Calculated properties

compound; symmetry; system; method; remark; E_f,eff (low T, stoichiometric composition) [eV]
CaSi₂; R3̄m; Ca-site vacancy (V_{Ca}); r2SCAN + dilute-defect thermodynamics; not checked against measurements; 0.94
LuSi; Cmcm; Lu-site vacancy (V_{Lu}); r2SCAN + dilute-defect thermodynamics; not checked against measurements; 2.11
Re2Al; I4/mmm; interstitial Al; PBEsol + dilute-defect thermodynamics; "not checked against measurements; a host atom left its site as it relaxed"; 7.46
Al₃Ni; Pnma; Al-site vacancy (V_{Al}), the 8d Al site; PBEsol + dilute-defect thermodynamics; not checked against measurements; 1.61
WSi₂; I4/mmm; W antisite on the Si site (W_{Si}); PBEsol + dilute-defect thermodynamics; not checked against measurements; 4.85
ZrSi; Cmcm; Si interstitial (Siᵢ); r2SCAN + dilute-defect thermodynamics; not checked against measurements; 4.63
TiSi2; Cmcm; Si on Ti's site; RPBE + dilute-defect thermodynamics; not checked against measurements; 2.32